Simulation summary

| formula | case | method | remark | result |
|---|---|---|---|---|
| amorphous In-Ga-Zn oxide (In:Ga:Zn = 1:4:1) | Ga atom (neighbours O at 1.85, 1.88 and 1.89 Å; H at 1.60 Å; nearest metal In at 3.04 Å; 1.6 Å from the defect) at an O vacancy holding one H (charge 0; as H on metal; the missing O was bonded to 2 Ga and 1 Zn; nearest metals Ga at 1.8 Å, Ga at 1.9 Å, Zn at 2.1 Å, Zn at 3.5 Å and In at 3.7 Å) | HSE06 on r2SCAN geometries | a learned potential made the glass; it may ionize in a larger cell; this form is never the stable one in HSE06 | s-channel spin population in the atom's projector augmented-wave sphere 0.064 electrons; p-projected spin density integrated over the atomic PAW sphere 0.048 electrons; d-projected spin population within the atomic PAW sphere 0.002 electrons |
| Ga vacancy near the pseudomorphic Al<sub>0.25</sub>Ga<sub>0.75</sub>N/GaN(0001) interface | 6.1 Å into the Al0.25Ga0.75N from interface 2, the N face, (000-1), of GaN against Al0.25Ga0.75N, at a site bonded to 4 N | HSE06 | one site in one model; the defect moves or rebonds away from this site; this method missed its lab check | one third of the trace of the 14N hyperfine tensor A, atom with the most spin, charge state +4 30.6 MHz |
| reaction Rh(acac)(cod)* → Rh(cod)* + acac* on Rh(211) | acac: acetylacetonate, cod: 1,5-cyclooctadiene | rev-vdW-DF2 | this method missed its lab check; the barrier may be too low, as DFT didn't follow the whole path | forward barrier E<sub>a</sub>,fwd, referenced to the adsorbed reactant 0.23 eV; E<sub>TS</sub> relative to the gas-phase reactant -3.28 eV |
| clean (100) surface of silicon with buckled dimers in a p(2×2) arrangement | one impact of a neutral 25 eV Cl atom, incident along the normal, on a line that passes 1.79 Å from Si at the top and 0.84 Å from Si 1.4 Å below the top, slab at 0 K, at the moment of the greatest force on the projectile | PBEsol on r2SCAN geometries | not checked against measurements; one trajectory, not a mean | potential energy relative to the slab at rest and the projectile at infinity 4.59 eV |